Computed values

Within RPBE, the (001) monoclinic ordered Ge0.5Si0.5O2 surface (space group P2/c) (9.3 Å thick) (remark: doubtful: it includes the strain energy of another functional's geometry) is found to have a surface energy per unit area of 0.77 J/m^2. the (100) MnP-type nickel monosilicide surface (space group Pnma) (5.2 Å thick) was studied in vdW-DF-C09 (remark: doubtful: it includes the strain energy of another functional's geometry), where its surface energy per unit area equals 2.68 J/m^2. The (11-20) surface of Ga3AlN4 (space group P3m1) (4.7 Å film) was studied in AM05 (remark: doubtful: it includes the strain energy of another functional's geometry), where its surface energy per unit area equals 2.08 J/m^2. Within LDA, the (100) surface of rutile VO2 (space group P42/mnm) (9.2 Å film) (remark: doubtful: it includes the strain energy of another functional's geometry) is found to have a surface energy per unit area of 0.98 J/m^2. Within MS2, the (010) orthorhombic PbGeSSe surface (space group Pmn2_1) (11.5 Å thick) (remark: doubtful: it includes the strain energy of another functional's geometry) is found to have a surface energy per unit area of 0.14 J/m^2. Within LDA, the (001) wolframite indium niobate surface (5.1 Å thick) is found to have a surface energy per unit area of 1.48 J/m^2. the (010) monoclinic BiSb3SeTe5 surface (space group Cm) (4.3 Å thick) was studied in MACE-MPA-0+D3(BJ) (machine-learned potential), where its surface energy per unit area equals 0.43 J/m^2. Within PET-OMat-S (machine-learned potential), the (010) orthorhombic GeSc2SeTe3 surface (space group Imm2) (8.8 Å thick) is found to have a surface energy per unit area of 0.26 J/m^2. Within PBE, the (11-20) trigonal Si2CGe surface (space group P3m1) (7.0 Å thick) is found to have a surface energy per unit area of 0.35 J/m^2. the (010) orthorhombic Fe6Co5Ni surface (space group Cmmm) (11.9 Å thick) was studied in r2SCAN, where its surface energy per unit area equals 2.56 J/m^2. the (110) beta-tin surface (space group I4_1/amd) (4.1 Å thick) was studied in SevenNet-0 (machine-learned potential), where its surface energy per unit area equals 0.30 J/m^2. As measured, Sn (I41/amd) has a mean surface energy of 0.685 J/m² (solid-vapour, at the melting point). the (010) orthorhombic Ba2InBi surface (space group Amm2) (8.0 Å thick) was studied in PET-OMat-S (machine-learned potential), where its surface energy per unit area equals 0.45 J/m^2. the (110) chalcopyrite copper gallium diselenide surface (5.9 Å thick) was studied in PBE+D3(BJ) (remark: doubtful: it includes the strain energy of another functional's geometry), where its surface energy per unit area equals 0.57 J/m^2. the (110) fluorite-type Al2Cu surface (10.1 Å thick) was studied in rev-vdW-DF2 (remark: doubtful: it includes the strain energy of another functional's geometry), where its surface energy per unit area equals 1.42 J/m^2. the (10-10) 2H-gallium phosphide surface (10.1 Å thick) was studied in r2SCAN (remark: doubtful: it includes the strain energy of another functional's geometry), where its surface energy per unit area equals 0.78 J/m^2. In experiments on GaP (F-43m), the surface energy is 1.5 J/m² (single crystal, (110) face, indentation bend fracture). Within PBE, the (11-20) hexagonal RuIr surface (space group P-6m2) (9.5 Å thick) (remark: doubtful: it includes the strain energy of another functional's geometry) is found to have a surface energy per unit area of 3.33 J/m^2. The (11-20) surface of Nb2SC MAX phase (space group P63/mmc) (8.2 Å film) was studied in PBEsol, where its surface energy per unit area equals 2.21 J/m^2. Within r2SCAN, the (100) orthorhombic IrNiGaBi surface (space group Pmn2_1) (7.8 Å thick) is found to have a surface energy per unit area of 0.96 J/m^2. the (100) tetragonal ordered Sn0.5Ge0.5O2 surface (space group I-4m2) (3.9 Å thick) was studied in r2SCAN, where its surface energy per unit area equals 0.88 J/m^2. Within PET-OMat-S (machine-learned potential), the (001) orthorhombic HfPdSi surface (space group Pnma) (7.6 Å thick) is found to have a surface energy per unit area of 2.12 J/m^2. the (100) orthorhombic ordered Ta0.5Nb0.5N surface (space group Imm2) (4.4 Å thick) was studied in PET-OMat-S (machine-learned potential), where its surface energy per unit area equals 2.65 J/m^2. the (010) monoclinic Ge5C3 surface (space group Cm) (8.4 Å thick) was studied in PET-OMat-S (machine-learned potential), where its surface energy per unit area equals 0.29 J/m^2. the (001) cubic tin telluride surface (12.8 Å thick) was studied in SCAN (remark: doubtful: it includes the strain energy of another functional's geometry), where its surface energy per unit area equals 0.16 J/m^2. the (110) β-yttrium disilicate surface (16.3 Å thick) was studied in PET-OMat-S (machine-learned potential), where its surface energy per unit area equals 0.92 J/m^2. Within LDA, the (100) tetragonal KNa2AsO4 surface (space group I-42m) (14.3 Å thick) (remark: doubtful: it includes the strain energy of another functional's geometry) is found to have a surface energy per unit area of 0.70 J/m^2. The (11-20) surface of SrMn2As2 (space group P-3m1) (4.0 Å film) was studied in SevenNet-0 (machine-learned potential) (remark: not the ground state), where its surface energy per unit area equals 0.65 J/m^2. Within PBE+D3(BJ), the (100) orthorhombic copper germanium selenide surface (8.0 Å thick) (remark: doubtful: it includes the strain energy of another functional's geometry) is found to have a surface energy per unit area of 0.52 J/m^2. Within PET-OMat-S (machine-learned potential), the (110) tetragonal WGeSi surface (space group I4mm) (7.0 Å thick) is found to have a surface energy per unit area of 1.74 J/m^2. the (11-20) trigonal ordered PbS0.5Se0.5 surface (space group P3m1) (7.6 Å thick) was studied in PET-OMat-S (machine-learned potential), where its surface energy per unit area equals 0.10 J/m^2. the (010) orthorhombic GaAl2P2As surface (space group Imm2) (5.9 Å thick) was studied in PET-MAD-S 1.6 (machine-learned potential), where its surface energy per unit area equals 1.07 J/m^2. Within PW91, the (001) CrB-type calcium monosilicide surface (space group Cmcm) (3.9 Å thick) (remark: doubtful: it includes the strain energy of another functional's geometry) is found to have a surface energy per unit area of 0.84 J/m^2. The (100) surface of LiZnPS4 (space group I-4) (11.4 Å film) was studied in PBE (remark: doubtful: it includes the strain energy of another functional's geometry), where its surface energy per unit area equals 0.32 J/m^2.